Simulation summary

## Y3CuAl5, (10-10)-oriented film, thickness ≈ 12 Å, indices referred to the ordered cell
r2SCAN meta-GGA results
work function: 3.41 eV

## Hf4VC5 (No. 139), (110) face, film thickness 9.1 Å
vdW-DF3-opt2 results
work function: 4.12 eV

## CaGa2Al2 (P4/nmm), (100) surface, 6.4 Å film
r2SCAN meta-GGA results
work function: 4.10 eV

## Hf5In3 (No. 123), (110) face, film thickness 8.7 Å
DFT (PBEsol) results
work function: 4.03 eV

## FeCo2Ni2 (No. 160), (11-20) face, film thickness 7.4 Å
DFT-LDA results
work function: 4.27 eV

## Pd5Se (No. 12), (100) face, film thickness 15.4 Å
DFT (PBEsol) results
work function: 5.00 eV

## Rh2MoO6 (No. 136), (001) face, film thickness 18.0 Å
DFT-LDA results
work function: 4.56 eV

## Fe4Pd4Ni5, (100)-oriented film, approximately 9 Å thick, indexed in the ordered unit cell, with Mn on the outermost Fe sites
HSE06 hybrid DFT results
remark: doubtful: the cells may be in different spin or electronic states, so their differences needn't come from the stated change
work function: 4.20 eV

## Hf2TaMoSi2 (No. 26), (110) face, film thickness 9.7 Å
r2SCAN+D3(BJ)-ATM+SOC results
work function: 3.20 eV

## CaAgCuSi2 (No. 119), (100) face, film thickness 4.1 Å
r2SCAN meta-GGA results
work function: 3.52 eV

## CoPdAu2Sn4 (C2/m), (010) surface, 8.3 Å film
DFT (PBEsol) results
work function: 4.55 eV

## Cr2PdTe6, neutral Cr-site vacancy (VCr) in a sheet, simulation box of 36 atoms
DFT (PBEsol) results
work function: 4.75 eV